Computed values

1. monoclinic Ag2GeIn2S6 (No. 9): r2SCAN+rVV10 me* 0.23 m_e
2. trigonal C4Si3Zr (No. 156): PBE me* 0.65 m_e
3. orthorhombic CaO6PbSn2 (No. 25): PBEsol me* 0.27 m_e
4. NaBeAs (F-43m): PBEsol me* 0.36 m_e
5. B4N3P (Cm), +1.5% biaxial strain in the (001) plane: PBE me* 0.44 m_e
6. monoclinic MgO4Sn3 (No. 8): PBE+D3(BJ) me* 0.37 m_e
7. orthorhombic Cd3Mg2Te6Zn (No. 21), uniaxially strained by +1% along [100], zero transverse strain: r2SCAN me* 0.13 m_e
8. CaPbTi2O6 (I-42m): PBEsol (remark: doubtful) me* 0.81 m_e
9. tetragonal ordered Ba0.5Sr0.5TiO3 (No. 107), uniaxial strain ∥ [100]: +3%: PBEsol me* 0.57 m_e
10. cubic B3InP4 (No. 215): SCAN (remark: doubtful: the gap is so narrow that the bands may be inverted) me* 0.25 m_e
11. cubic Ag2Br6Sn (No. 225): r2SCAN me* 0.48 m_e
12. rhombohedral Mn3O7Zn (No. 148): PBEsol (remark: doubtful) me* 4.89 m_e
13. monoclinic O6Si2Ti (No. 5): r2SCAN (remark: doubtful) me* 6.41 m_e
14. orthorhombic BaMgO7Te2 (No. 40): r2SCAN me* 1.02 m_e
15. monoclinic ordered Hf0.5Zr0.5O2 (No. 4), (100)-plane biaxial strain: +1.6%, cell clamped out of plane: revPBE me* 1.48 m_e
16. hexagonal strontium titanium oxide (SrTiO3) (No. 194), uniaxial strain ∥ [1-100]: +2%: PBEsol me* 0.66 m_e; vs experiment: SrTiO3 (phase not stated): electron mass = 5 m_e (1.4e+20 carriers per cm³, 0.3 to 4 K, density-of-states, all ellipsoids, n-type, electronic heat capacity)
17. rhombohedral GaInO3 (No. 161), +2% biaxial strain parallel to (10-10): r2SCAN me* 0.20 m_e
18. hexagonal C2SiTi (No. 186): vdW-DF-cx me* 0.69 m_e
19. ottemannite tin sesquisulfide (No. 62), sheared by +0.75% between the [010] and [001] axes: PBE (remark: doubtful) me* 0.51 m_e
20. orthorhombic O6Pb2SnTi (No. 25): PBEsol me* 0.60 m_e
21. Zn3SSe2 (P3m1): GLLB-SC me* 0.15 m_e
22. α-rhombohedral boron: r2SCAN me* 0.64 m_e; vs experiment: B (β-rhombohedral, R-3m): electron mass = 4.5 m_e
23. K2NiF4-type Ca2SiO4 (I4/mmm), -1% biaxial strain in the (110) plane: PBEsol me* 0.60 m_e
24. monoclinic InO7ScSi2 (No. 15): mBJ me* 0.69 m_e
25. rhombohedral ordered Sc0.6Al0.4N (No. 166), sheared by +3% between the [1-100] and [0001] axes: PBEsol me* 0.32 m_e
26. monoclinic N2OTiZr (No. 8), P = 10 GPa: PBE me* 1.14 m_e
27. orthorhombic titanium orthosilicate (TiSiO4) (No. 51), +0.75% biaxial strain parallel to (001): vdW-DF-cx (remark: doubtful) me* 1.29 m_e
28. trigonal ordered Al0.5In0.5GaO3 (No. 164): WC me* 0.23 m_e
29. In3GaTe2Se2 (P3m1): PBE+D3(BJ) (remark: doubtful: the gap is so narrow that the bands may be inverted) me* 0.05 m_e
30. monoclinic BGa2N4Sc (No. 6): optB88-vdW me* 0.27 m_e
31. cubic BiHfLiO6Ti (No. 216): PBEsol (remark: doubtful) me* 0.28 m_e
32. trigonal ordered In0.75Ga0.25Se0.75S0.25 (No. 156), -3% biaxial strain parallel to (0001): r2SCAN+rVV10 me* 0.15 m_e